## PrCuGe2 in Cmcm, (010) surface, ending in Pr over Ge
r2SCAN meta-GGA results
vacuum work function: 2.3 eV

## double perovskite CrMn2SbO6(101) surface, O termination above O, O and Mn2CrSb
r²SCAN+U results
displacement of surface oxygen atoms away from the middle of the slab: -0.23 Å

## BiYO4(010) surface in P2/c, 2 O termination above Y
r2SCAN meta-GGA results
tensile surface stress τ averaged over in-plane directions: 1.6 N/m

## ordered Mg0.75Cd0.25Te in P-43m, Mg(Cd), growth conditions giving the lowest defect formation energy
r²SCAN+rVV10 with HSE06 band edges results
defect formation energy E^f for a mid-gap Fermi level: -0.01 eV

## GaRh2YCa(011) surface in Imm2, Y termination above Rh and, on the other side, Ca termination above Rh
r2SCAN meta-GGA results
average surface energy of the two slab faces: 1.28 J/m²
mean tensile surface stress averaged over in-plane directions: 1.1 N/m

## zirconium oxysulfide in P2_13, F(O)
r²SCAN with HSE06 band edges results
remark: further charges may be stable
(+/0) level relative to the valence band maximum: 3.26 eV
(+/0) level's depth below the conduction band minimum: 0.28 eV

## Sc2Se2O10Te(100) surface in P2_1/c, a half-occupied layer of O termination above a half-occupied layer of O and Te, from the bulk band edges
HSE06 hybrid DFT results
electron affinity (EA): 2.7 eV

## Ir3Y(0001) surface in R-3m, Y termination above 3 Ir
r2SCAN meta-GGA results
vacuum work function: 2.2 eV

## CdHg2MgTe4(110) surface in I-42m, MgCdTe2 termination above Hg2Te2, from the bulk band edges
HSE06 hybrid DFT results
electron affinity (EA): 4.4 eV

## clinoenstatite-type magnesium metagermanate, O(i)
r²SCAN with HSE06 band edges results
remark: further charges may be stable
0–0 transition energy for hole capture starting from charge state -2: 2.70 eV
reorganization energy for hole capture by the q = -2 defect: 1.06 eV
mean phonon energy ħω for hole capture at q = -2: 54 meV
lower bound on the electron–phonon coupling strength (Huang–Rhys S) for hole capture at defect charge -2: 19.6
ΔE_b (classical, nonradiative hole capture, q = -2): 0.64 eV
emission maximum assuming radiative hole capture by a center of charge -2: 1.64 eV

## C20H10BF2N3S4 in P-1, H vacancy, site 2i at 0.34 0.01 0.49, in equilibrium with the phases into which the crystal would decompose
r²SCAN+rVV10 with HSE06 band edges results
defect formation energy E^f for a mid-gap Fermi level: 2.26 eV

## PtSr4O6(10-11) surface in R-3c, Sr termination above O and, on the other side, O termination above 2 Sr
r2SCAN meta-GGA results
average surface energy of the two slab faces: 1.25 J/m²
filled surface-state level above E_v: 0.33 eV
bulk CBM minus lowest unoccupied surface-state energy: 1.38 eV
mean tensile surface stress averaged over in-plane directions: 0.7 N/m